First-principles data

| Formula | Space group | Case | Method | Result |
|---|---|---|---|---|
| TaMoZn4 | F-43m | on the lattice of ZrMoZn4 | DFT-PBEsol | D(E) averaged from about 0.2 eV below to about 0.2 eV above EF 0.446 states/eV per atom; isotropically averaged Drude plasma energy 3.292 eV; orientation-averaged ρλ product 16.93 10⁻¹⁶ Ω m² |
| orthorhombic Ag2SnTe3 | Imm2, No. 44 | - | DFT (LDA) | D(E) averaged from about 0.2 eV below to about 0.2 eV above EF 0.158 states/eV per atom |
| tetragonal WMoPt2 | P4/mmm, No. 123 | on the lattice of WMoRh2 | DFT-PBEsol | D(E) averaged from about 0.2 eV below to about 0.2 eV above EF 0.971 states/eV per atom |
| tetragonal BaNbRhAs2 | I-4m2, No. 119 | - | WC | D(E) averaged from about 0.2 eV below to about 0.2 eV above EF 0.815 states/eV per atom |
| tetragonal CaRh2Zn2B | P4/mmm, No. 123 | - | TPSS | D(E) averaged from about 0.2 eV below to about 0.2 eV above EF 0.368 states/eV per atom |
| L10 AuCu | P4/mmm, No. 123 | -0.8% uniaxial strain along [001] | revTPSS | D(E) averaged from about 0.2 eV below to about 0.2 eV above EF 0.285 states/eV per atom |
| Nb4Mo | I4/m | +0.5% biaxial strain in the (001) plane | DFT-PBEsol | D(E) averaged from about 0.2 eV below to about 0.2 eV above EF 1.102 states/eV per atom; energy difference ΔE with respect to the unstrained lattice 0.561 meV per atom; average in-plane normal stress (+ tensile, − compressive) 1.272 GPa |
| tetragonal ScPt2Ag | I4/mmm, No. 139 | on the lattice of ScPt2Zn | HSE12s | D(E) averaged from about 0.2 eV below to about 0.2 eV above EF 0.242 states/eV per atom; average band velocity magnitude at EF 8.202 10⁵ m/s |
| Ag2Zn3 | R-3m | - | WC | D(E) averaged from about 0.2 eV below to about 0.2 eV above EF 0.214 states/eV per atom |
| SrTiPt2In | I-4m2 | on the lattice of SrTiPt2Al | rVV10 | D(E) averaged from about 0.2 eV below to about 0.2 eV above EF 1.027 states/eV per atom |
| tetragonal AuAg2Zn | I-4m2, No. 119 | - | DFT-HSE06 | D(E) averaged from about 0.2 eV below to about 0.2 eV above EF 0.236 states/eV per atom; average band velocity magnitude at EF 15.16 10⁵ m/s |
| V4AlMo3 | Fmmm | - | rev-vdW-DF2 | D(E) averaged from about 0.2 eV below to about 0.2 eV above EF 0.779 states/eV per atom |